Simulation summary

Ca2H3Br (space group P-3m1, #164) by r2SCAN → bulk modulus 45 GPa
La2InTe (space group Cmcm, #63) by r²SCAN+rVV10 → net moment 0.00 μB per atom
Fe3Al2Ge (space group P63/mmc, #194), (10-11) facet by r2SCAN → work function 4.16 eV
ThTe2Br2 (space group C2/m, #12) by HSE06+D3 → calculated band gap 0.58 eV
Cu15Si4 (space group I-43d) by r2SCAN → shear modulus 63 GPa, Young's modulus 168 GPa
Hg3O2Cl2 (space group P21/c, #14) by r2SCAN → electronic permittivity by r2SCAN 5.66
CdSnAsP (space group I212121) by HSE06 → calculated least direct gap 0.69 eV, calculated band gap with spin-orbit coupling 0.63 eV
UMg2Rh5 (space group I4/mmm) by r2SCAN → volume 15.3 Å³ per atom
cubic double perovskite Ba2MgWO6 by r2SCAN → energy of formation -3.02 eV per atom
La3CuGeS7 (space group P63) by the study of doping limits (r²SCAN, against HSE06's band edges) → n-type doping limit below the conduction-band bottom 0.571 eV, p-type doping limit above the valence-band top 0.03 eV
Y2VO5 (space group C2/c, #15) by HSE06 → energy of formation -3.32 eV per atom
SnS (space group Pnma), temperature: 300, carriers: holes, doping: 19 by r2SCAN → share of polar phonons in the pure crystal's scattering of holes at 300 K 89 %, rate at which polar phonons scatter holes in the pure crystal at 300 K 39.8 per ps, holes' deformation potential 5.7 eV, electronic permittivity, as AMSET was given it 12.4
Zn2GaO2N (space group P63mc) by r2SCAN → volume 11.6 Å³ per atom
HfTiCdN (space group P-3m1, #164), without spin polarization by r²SCAN+rVV10 → calculated band gap 0.00 eV
Y3Cu4Si4 (space group Immm, #71) by r2SCAN → density 5.72 g/cm³, energy above competing phases 13 meV/atom, cohesive energy 4.92 eV/atom, states at Fermi level 0.20 per eV per atom
BaMg6Zn4 (space group P-6m2, #187), (11-20) facet, slab: large by RPBE → adsorption energy of Cl by RPBE -2.45 eV, adsorption energy of OH by RPBE -1.84 eV, adsorption energy of Cl less that of OH by RPBE -0.605 eV
CaFe2O4 (space group Cmcm) by r²SCAN+U → shear modulus 91 GPa, Young's modulus 233 GPa
Sr3MoO6 (space group R-3, #148), Na_i center by the study of a defect (r²SCAN, against HSE06's band edges, with one trapped carrier's self-interaction removed) → defect's formation energy in mid-gap, under the growth that favours it -0.21 eV, mid-gap cost of interstitial Na from its element -1.34 eV
Sc31NbAg32 (space group Im-3m, #229), without spin polarization by r2SCAN → density 6.46 g/cm³, cohesive energy 3.72 eV/atom, states at Fermi level 0.816 per eV per atom
CdGaSbTe (space group R3m, #160) by HSE06+D3 → calculated least direct gap 0.87 eV, calculated band gap with spin-orbit coupling 0.59 eV, density 5.91 g/cm³, energy above competing phases 43 meV/atom
KSrNb2O6 (space group P4/mmm, #123) by r²SCAN+rVV10 → net moment 0.00 μB per atom
PtB (space group R-3m) by PBEsol → energy of formation -0.20 eV per atom
permingeatite (Cu3SbSe4), (110) facet by r2SCAN → surface energy 0.31 J/m²
MnP-type PdGe (space group Pnma), (011) surface by r2SCAN (remark: on (011), S next to Pd, H to Ge) → barrier to splitting adsorbed H2S in r2SCAN 0.38 eV, barrier to splitting gaseous H2S in r2SCAN 0.10 eV, transition-state energy for splitting H2S in r2SCAN 0.103 eV
Co2Ni13 (space group P-1, #2), (11-3) facet by r2SCAN → work function 4.92 eV
LiBeN (space group P21/c) by r2SCAN → bulk modulus 99 GPa
Ga3AlP4 (space group P-43m, #215), (311) facet by r2SCAN → surface energy 1.19 J/m²
Y4Bi2O (space group I4/mmm) by r2SCAN → shear modulus 40 GPa, Young's modulus 102 GPa
orthorhombic SrCeO3, (001) facet by r2SCAN → surface energy 0.97 J/m²
BiInTe3 (space group P21/m, #11), Cu_i center by a hydrogen-like model (on r²SCAN+rVV10's band mass) (remark: a hydrogen-like estimate) → defect's donor level, below the conduction-band bottom 0.01 eV, defect's deepest level, from the nearer band edge 0.01 eV
Hf3Fe2Si3 (space group Cmcm, #63) by LDA → net moment 0.00 μB per atom
Na2UTe2O10 (space group C2/m), (100) surface by HSE06, as a correction to r²SCAN+rVV10 → ionisation energy by HSE06 6.36 eV, electron affinity by HSE06 2.38 eV